First-principles data

According to ωB97M(2)//PBE0-D3(BJ), the gas-phase reaction SiH(CH3)3 → SiH(CH3)2 + CH3 (remark: not checked against measurements) has a reaction enthalpy at 298 K of 388.8 kJ/mol.